First-principles data

Compound & Symmetry & Theory & Remark & Highest-frequency Γ mode without LO–TO splitting [cm⁻¹] \\
\hline
Cs1 Hg1 Na1 Se2 & No. 119 & PBEsol & without LO-TO splitting & 228 \\